| Formula | Space group | System | measured | Theory | Remark | Result |
|---|---|---|---|---|---|---|
| CuV₂Se₄ | C2/m | - | - | DFT-r2SCAN | - | density 6.354 g/cm3; nearest-neighbor distance averaged over all atoms 2.479 Å; lattice parameter a 13.40 Å; cell parameter along the b axis 3.433 Å; lattice constant c 6.149 Å; β angle of the conventional unit cell 117.2 deg |
| Co₃Ni₄ | C2/m | - | - | PBEsol+SOC | - | net spin moment 1.08 μB per atom |
| CTe₂ | Pa-3 | - | - | DFT (LDA) | - | direction-averaged hole mass mh (harmonic mean) 0.451 mₑ |
| MgBeSi2P4 | I-4 | - | - | GLLB-SC | - | electron effective mass m* 0.39 mₑ |
| Ga₄AlB₃Sb₈ | Pmm2 | - | - | DFT-PBEsol | - | formation energy from the elements 0.20 eV per atom |
| trigonal GeSb₄Te₇ | - | +4.5% shear, axes [0001] and [1-100] | - | DFT-HSE06 | - | calculated minimum vertical band gap 0.530 eV |
| Cr5Fe | Cmmm | - | - | DFT-PBEsol | without LO-TO splitting | highest-frequency Γ mode without LO–TO splitting 324 cm-1 |
| 4H-ZnS | - | +1.8% shear, axes [0001] and [1-100] | unstrained ZnS (4H, P63mc): band gap 3.85 eV | DFT-PBEsol | - | calculated band gap 2.10 eV |
| ZrRhAgSn | F-43m | - | - | RPA@r2SCAN | - | formation energy from the elements -0.49 eV per atom |
| MnSnCl6 | P312 | - | - | DFT-r2SCAN | not the ground state; without LO-TO splitting | highest-frequency Γ mode without LO–TO splitting 299 cm-1 |
| In₂CuMnS₄ | Amm2 | - | - | PBEsol+SOC | - | density of states within about 0.2 eV of the Fermi energy 0.350 states/eV per atom; maximum atom-resolved spin moment 3.791 Bohr magnetons; maximum on-site orbital magnetic moment (absolute value) 0.025 Bohr magnetons |
| Hf₃V₂C₃N₂ | I4/mmm | - | - | r2SCAN+SOC | - | density of states within about 0.2 eV of the Fermi energy 0.467 states/eV per atom |